## CrNpF6 (R-3)
r²SCAN+U results
Cr local moment: 2.47 μB
Np local moment: 3.41 μB

## Rb3Ac2UTe6 (C2/m)
r²SCAN+rVV10 results
U local moment: 2.85 μB

## Na2Cu2TiSe4 (C2/m)
r2SCAN results
Ti local moment: 0.18 μB

## CoPd2F9 (C2)
r²SCAN+U results
Co local moment: 2.64 μB
Pd local moment: -0.33 μB

## Fe9Ge (C2/m)
r2SCAN results
Ge local moment: -0.11 μB

## Sc5In2Al (I4/mmm)
r2SCAN results
Al local moment: -0.06 μB

## Zr6PdGa (Pm-3)
r2SCAN results
Zr local moment: 0.03 μB

## Cs3ReCl8 (P6_3mc)
r²SCAN+rVV10 results
Re local moment: 1.35 μB

## YAm2O6 (Immm)
r2SCAN results
Am local moment: 4.58 μB

## TlSrPuCl6 (P-31c)
r²SCAN+rVV10 results
Pu local moment: 4.71 μB

## CsHgNpTe3 (Cmcm)
r²SCAN+rVV10 results
Np local moment: 3.86 μB

## Ti2MnSi2 (P4/mbm)
r2SCAN results
Ti local moment: -0.36 μB
Mn local moment: 3.14 μB

## K2CeYSe4 (P2/m)
r²SCAN+rVV10 results
Ce local moment: 1.01 μB

## SrMg30CoO32 (P4/mmm)
r²SCAN+U results
Co local moment: 2.53 μB

## CaNiPd (Imma)
r2SCAN results
Ni local moment: 0.27 μB
Pd local moment: 0.05 μB

## Ti4V(PO4)6 (R-3)
r²SCAN+U results
V local moment: 2.30 μB